With r2SCAN, we obtain for AgPdF3 in I4/mcm an E_form of -1.30 eV atom⁻¹.
Calculations on La4Mg2PtGe3 in Immm with PBE yield an E_form of -0.78 eV atom⁻¹.
With r2SCAN+U, we obtain for CaVSiO5 in Cc an E_form of -3.06 eV atom⁻¹.
With r2SCAN, we obtain for Cs2Co2O5 in P6_3 an E_form of -1.33 eV atom⁻¹.
With PBE, we obtain for Na2CO3 in P-1 an E_form of -1.73 eV atom⁻¹. In the lab, Na2CO3 (C2/m) shows a formation enthalpy of -1.954 eV/atom (298 K).
Calculations on AgCl3 in R-3c with PBE yield an E_form of -0.17 eV atom⁻¹.
Calculations on Rb2MnTiBr6 in Pmma with r2SCAN+U+rVV10 yield an E_form of -1.64 eV atom⁻¹.
Calculations on ScTaIr4Si2 in Amm2 with r2SCAN yield an E_form of -0.85 eV atom⁻¹.
Calculations on Y2H3 in R-3m with PBE yield an E_form of -0.62 eV atom⁻¹.
Calculations on KLaVO4 in P4/nmm with r2SCAN+rVV10 yield an E_form of -3.03 eV atom⁻¹.
With r2SCAN, we obtain for LaYIr4P4 in P4mm an E_form of -1.11 eV atom⁻¹.
With PBEsol, we obtain for K2NiF4-type Sr2CoO4 an E_form of -2.15 eV atom⁻¹.
With r2SCAN, we obtain for NiMn2Cr2O8 in Imm2 an E_form of -2.00 eV atom⁻¹.
With r2SCAN, we obtain for CsKTl2F6 in Fm-3m an E_form of -2.32 eV atom⁻¹.
With r2SCAN, we obtain for Y(BF4)F2 in I-4 an E_form of -3.74 eV atom⁻¹.
With r2SCAN+rVV10, we obtain for CsKGe2Cl6 in Fm-3m an E_form of -1.52 eV atom⁻¹.